Calculated properties

PBEsol on r2SCAN+rVV10 geometries run on ferroelectric o-phase (Pca21) Hf0.5Zr0.5O2 (001) layer between two grounded O-terminated IrO2 (100) contacts, 8 cation planes thick, ordered alloy, rutile IrO2 strained to fit the film, abrupt single-domain model, polarization counted from cubic fluorite, with 1/2 N added for each outermost cation at its top interface, polarized toward the top interface (remark: not checked against measurements; the reference film became distorted at an interface; includes any change in the interface's reconstruction) finished: uncorrected N incorporation energy at the stoichiometric interface, referenced to N2 at 0 K = 1.52 eV per N added
PBEsol on r2SCAN+rVV10 geometries run on a shorted capacitor of polar (Pca21) Hf0.5Zr0.5O2 (111) between Pt(111) electrodes, 6 cation planes thick, ordered alloy, fcc Pt strained to fit the film, abrupt single-domain model, polarization counted from cubic fluorite, with 1/2 N added for each outermost cation at its top interface, polarized away from the top interface (remark: not checked against measurements; an electrode reconstructed; an electrode reconstructed in the reference capacitor; includes any change in the interface's reconstruction) finished: uncorrected N incorporation energy at the stoichiometric interface, referenced to N2 at 0 K = 0.85 eV per N added